Computed values

## rhombohedral bismuth telluride [R-3m, rhombohedral], As(i) defect
r2SCAN+rVV10 results
minimum As–Te interatomic distance in charge state -1: 2.53 angstrom